DFT results

Calculations on the reaction Ru(tmm)(CO)3 → Ru(tmm)(CO)2* + CO* (Ru(tmm)(CO)3 = tricarbonyl(trimethylenemethane)ruthenium) on W(110), with half a layer of O in threefold hollows (2×1) (1.13 nm² cell) with r²SCAN+rVV10 (remark: the saddle may be that of another motion) yield a Ru-C distance at the transition state (a bond that the reaction breaks) of 1.95 Å and a lower bound on the transition state's imaginary frequency of 26 cm-1.
Calculations on the reaction Ru(EtCp)2 → Ru(EtCp)* + EtCp* (Ru(EtCp)2 = bis(ethylcyclopentadienyl)ruthenium) on Mo(110) surface covered by half a monolayer of oxygen on triply coordinated sites in a (2×1) pattern (1.12 nm² of surface per supercell) with r²SCAN+rVV10 (remark: crowded by its periodic images) yield a Ru-C distance at the transition state (a bond that the reaction breaks, shortest of 5) of 2.75 Å, a Ru-C distance at the transition state (a bond that the reaction breaks, longest of 5) of 4.50 Å and a lower bound on the transition state's imaginary frequency of 63 cm-1.